Computed values

PBE0-D3(BJ) predicts that the gas-phase reaction WO2(OiPr)2 → WO2H(OiPr) + Me2CO has a magnitude of the imaginary frequency at the transition state of 187 1/cm, a C···H separation in the TS structure for the bond undergoing scission of 1.947 Å, a W···O separation in the TS structure for the bond undergoing scission of 2.219 Å and a W-H distance of the forming bond at the TS of 1.776 Å.
PBE0-D3(BJ) gives the gas-phase reaction GaMe2(OiPr) + HF → GaMeF(OiPr) + CH4 a magnitude of the imaginary frequency at the transition state of 978 1/cm, a F···H separation in the TS structure for the bond undergoing scission of 1.142 Å, a Ga···C separation in the TS structure for the bond undergoing scission of 2.145 Å, a C-H distance of the forming bond at the TS of 1.438 Å and a Ga-F distance of the forming bond at the TS of 2.054 Å.
ωB97M-V gives the gas-phase reaction TaH5 + NH3 → TaH4(NH2) + H2 a magnitude of the imaginary frequency at the transition state of 1385 1/cm, a N···H separation in the TS structure for the bond undergoing scission of 1.283 Å, a Ta···H separation in the TS structure for the bond undergoing scission of 1.861 Å, a transition-state H-H bond length (bond being formed) of 1.106 Å and a Ta-N distance of the forming bond at the TS of 2.122 Å.
PBE0-D3(BJ) predicts that the gas-phase reaction SeH(NiPr2) → Se + HNiPr2 has a magnitude of the imaginary frequency at the transition state of 1477 1/cm, a Se···H separation in the TS structure for the bond undergoing scission of 1.567 Å, a Se···N separation in the TS structure for the bond undergoing scission of 2.005 Å and a N-H distance of the forming bond at the TS of 1.445 Å.
PBE0-D3(BJ) gives the gas-phase reaction B(OMe)3 → BH(OMe)2 + HCHO a magnitude of the imaginary frequency at the transition state of 641 1/cm, a C···H separation in the TS structure for the bond undergoing scission of 1.600 Å, a B···O separation in the TS structure for the bond undergoing scission of 1.905 Å and a B-H distance of the forming bond at the TS of 1.284 Å.
PBE0-D3(BJ) gives the gas-phase reaction In(NEt2) → InH + EtN=CHMe a magnitude of the imaginary frequency at the transition state of 531 1/cm, a C···H separation in the TS structure for the bond undergoing scission of 1.854 Å, an In···N separation in the TS structure for the bond undergoing scission of 2.450 Å and an In-H distance of the forming bond at the TS of 1.949 Å.
PBE0-D3(BJ) gives the gas-phase reaction B(iBu)Cl2 → BHCl2 + Me2C=CH2 a magnitude of the imaginary frequency at the transition state of 351 1/cm, a C···H separation in the TS structure for the bond undergoing scission of 1.811 Å, a B···C separation in the TS structure for the bond undergoing scission of 1.725 Å and a B-H distance of the forming bond at the TS of 1.230 Å.
PBE0-D3(BJ) gives the gas-phase reaction In(Me-amd) + H2O → In(OH) + HMe-amd (Me-amd: N,N'-dimethylacetamidinato) a magnitude of the imaginary frequency at the transition state of 62 1/cm, an O···H separation in the TS structure for the bond undergoing scission of 1.037 Å, an In···N separation in the TS structure for the bond undergoing scission of 3.003 Å, a N-H distance of the forming bond at the TS of 1.570 Å and an In-O distance of the forming bond at the TS of 2.429 Å.
PBE0-D3(BJ) gives the gas-phase reaction Al(CH3)I2 → AlI + CH3I an absolute value of the TS imaginary frequency of 876 1/cm, a TS Al···C distance (bond cleavage) of 2.62 Å, a TS Al···I distance (bond cleavage) of 2.729 Å and a length of the forming C-I bond in the transition state of 2.58 Å.
PBE0-D3(BJ) predicts that the gas-phase reaction TiH(NEtMe)3 → Ti(NEtMe)2 + HNEtMe has a magnitude of the imaginary frequency at the transition state of 1234 1/cm, a Ti···H separation in the TS structure for the bond undergoing scission of 1.867 Å, a Ti···N separation in the TS structure for the bond undergoing scission of 1.998 Å and a N-H distance of the forming bond at the TS of 1.308 Å.
PBE0-D3(BJ) gives the gas-phase reaction Ag(OEt) → AgH + MeCHO a magnitude of the imaginary frequency at the transition state of 865 1/cm, a C···H separation in the TS structure for the bond undergoing scission of 1.493 Å, an Ag···O separation in the TS structure for the bond undergoing scission of 2.331 Å and an Ag-H distance of the forming bond at the TS of 1.811 Å.
ωB97M-V predicts that the gas-phase reaction Ti(nPr)4 → TiH(nPr)3 + propene has a magnitude of the imaginary frequency at the transition state of 109 1/cm, a C···H separation in the TS structure for the bond undergoing scission of 2.032 Å, a Ti···C separation in the TS structure for the bond undergoing scission of 2.422 Å and a Ti-H distance of the forming bond at the TS of 1.715 Å.
PBE0-D3(BJ) predicts that the gas-phase reaction SbH2(NiPr2) → SbH3 + iPrN=CMe2 has a magnitude of the imaginary frequency at the transition state of 922 1/cm, a C···H separation in the TS structure for the bond undergoing scission of 1.959 Å, a Sb···N separation in the TS structure for the bond undergoing scission of 2.244 Å and a Sb-H distance of the forming bond at the TS of 2.037 Å.
PBE0-D3(BJ) gives the gas-phase reaction WF5 + SiH4 → WHF4 + SiH3F a magnitude of the imaginary frequency at the transition state of 289 1/cm, a Si···H separation in the TS structure for the bond undergoing scission of 1.750 Å, a W···F separation in the TS structure for the bond undergoing scission of 2.045 Å, a W-H distance of the forming bond at the TS of 1.834 Å and a F-Si distance of the forming bond at the TS of 1.892 Å.
PBE0-D3(BJ) predicts that the gas-phase reaction Bi(OiPr)3 + NH3 → Bi(NH2)(OiPr)2 + iPrOH has a magnitude of the imaginary frequency at the transition state of 840 1/cm, a N···H separation in the TS structure for the bond undergoing scission of 1.199 Å, a Bi···O separation in the TS structure for the bond undergoing scission of 2.464 Å, an O-H distance of the forming bond at the TS of 1.290 Å and a Bi-N distance of the forming bond at the TS of 2.238 Å.
PBE0-D3(BJ) gives the gas-phase reaction InMe3 + H2O → InMe2(OH) + CH4 a magnitude of the imaginary frequency at the transition state of 1312 1/cm, an O···H separation in the TS structure for the bond undergoing scission of 1.224 Å, an In···C separation in the TS structure for the bond undergoing scission of 2.442 Å, a C-H distance of the forming bond at the TS of 1.429 Å and an In-O distance of the forming bond at the TS of 2.216 Å.